Calculated properties

AuHfRh2 in P4/mmm, #123 was studied in r2SCAN, where its absorption of a small sphere in water (400 to 700 nm) equals 7.0 μm²/μm³ and its absorption of a small sphere in water (700 to 1350 nm) equals 4.5 μm²/μm³.
PtRh4 in Immm, #71 was studied in r2SCAN, where its absorption of a small sphere in water (400 to 700 nm) equals 6.8 μm²/μm³ and its absorption of a small sphere in water (700 to 1350 nm) equals 1.4 μm²/μm³.
Within r2SCAN, NiZn16Zr2 in R3m, #160 is found to have an absorption of a small sphere in water (400 to 700 nm) of 11 μm²/μm³ and an absorption of a small sphere in water (700 to 1350 nm) of 5.3 μm²/μm³.
Within r2SCAN, Ba2GaIr2 in C2/c, #15 is found to have an absorption of a small sphere in water (400 to 700 nm) of 13 μm²/μm³ and an absorption of a small sphere in water (700 to 1350 nm) of 4.8 μm²/μm³.